{"compound": "pristine (0001) facet of α-phase Al2O3", "system": "adsorbed product of the step NH3 → NH2* + H* (NH3 dissociates at a bond to H), surface concentration Γ = 0.73 nm⁻²", "method": "r2SCAN on r2SCAN+rVV10 geometries", "remark": "the product may have lower forms", "shift of the vacuum level by the adsorbate (relative to the adsorbate-free surface) [eV]": 0.16}
{"compound": "dimerized Si(100) (2×1) with a monolayer of Cl, one on each dimer atom", "system": "reacted SiF2 (turned into ClF2Si (with Cl from the slab, on Si)), surface concentration Γ = 0.85 nm⁻²", "method": "r2SCAN on r2SCAN+rVV10 geometries", "remark": "other products may be lower", "shift of the vacuum level by the adsorbate (relative to the adsorbate-free surface) [eV]": -0.02}